First-principles data

r²SCAN predicts that NiCu2F5 (No. 63) has a volume of 13 Å³/atom.
r²SCAN predicts that Ga2CuAgO4 (No. 187) has a volume of 11 Å³/atom.
r2SCAN+U predicts that a random alloy of Y2Mo0.5Ti1.5O7 (Fd-3m) has a volume of 12 Å³/atom.
r²SCAN predicts that a random mixed crystal of Ni0.75Cu2.25Pt (No. 221) has a volume of 12 Å³/atom.